DFT results

Formula, Space group, Case, Functional, Result
Hf4CN3, "Cmmm, orthorhombic", -, PET-OMAD-S (machine-learned potential), cell volume per atom 11.6 Å^3/atom
cubic lithium antimonide, -, -, PET-OMAD-S (machine-learned potential), isotropic shear modulus μ (Hill approximation) 22.62 GPa; E_VRH 55.14 GPa; elastic stiffness constant C11 43.27 GPa; elastic stiffness constant C12 27.42 GPa; elastic stiffness constant C44 44.10 GPa
VTaTi2Si4, "Pmmm, orthorhombic", -0.75% uniaxial strain along [010], LDA+SOC, "near-Fermi-level density of states (DOS, window half-width ≈ 0.2 eV) 0.564 states/eV per atom"
ScInN2, P4/mmm, -, r2SCAN meta-GGA, formation enthalpy -1.02 eV atom⁻¹